| Crystal | Symmetry | experiment | Functional | Wavenumber of the most intense infrared band [1/cm] | Absolute infrared intensity of the most intense band [km/mol] | sum of infrared (IR) band intensities [km/mol] | Highest polar LO phonon frequency [1/cm] |
|---|---|---|---|---|---|---|---|
| BaCa₂WN₄ | #31 | - | r²SCAN | 689 | 2285 | 8158 | 898 |
| GaVO₄ | #30 | - | r²SCAN | 475 | 1573 | 8700 | 873 |
| ZnVMoO4 | C2/c | - | r²SCAN+U and HSE06 | 461 | 859 | 4819 | 677 |
| AuOCl | #148 | - | r²SCAN | 625 | 223 | 635 | 641 |
| Ba₂Ca₂BiPO | #107 | - | r²SCAN+rVV10 and r²SCAN | 158 | 1382 | 4162 | 355 |
| Ba₃V₄O₁₃ | #15 | - | r²SCAN | 808 | 3298 | 14321 | 986 |
| Pr₂SiO₄(CN₂) | #2 | - | r²SCAN | 2044 | 4143 | 10063 | 2131 |
| triclinic BiNiO₃ | - | - | r²SCAN+U and PBEsol+U | 381 | 317 | 3581 | 576 |
| cubic ZrO₂ | #225 | zone-centre LO phonon 680 cm⁻¹ (fluorite) | r²SCAN | 243 | 3987 | 3987 | 665 |
| In₃AlP₄ | #215 | - | r²SCAN | 395 | 1617 | 3362 | 419 |
| Ba₄As₂O | #107 | - | r²SCAN+rVV10 and r²SCAN | 259 | 1346 | 3477 | 302 |
| ScAlTeO₆ | #163 | - | r²SCAN | 541 | 2406 | 8044 | 799 |